Calculated properties

[TM] LaPt3B in P4mm, No. 99: density of states within about 0.2 eV of the Fermi level = 0.133 states/eV per atom
[r2SCAN0] silver pyrosilicate (Ag6Si2O7) in P2/c, No. 13, +3% uniaxial strain along [010]: calculated smallest direct gap = 2.723 eV, median energy of the optical transitions = 8.705 eV
[BEEF-vdW] ZrMo3Se2Te6 in P3m1, No. 156: density of states within about 0.4 eV of the Fermi level = 0.324 states/eV per atom
[r²SCAN] ReNi5Al in P4/mmm, No. 123: transverse speed of sound in a polycrystal = 2.504 km/s, elastic Debye temperature = 362.4 K